According to AM05, Cl5Cs4I7Pb4 [Pm] (remark: doubtful: it includes the strain energy of another functional's geometry) has an energy relative to the composition-weighted average of CsPbI3 and CsPbCl3 in their Pnma forms of 21.47 meV atom⁻¹.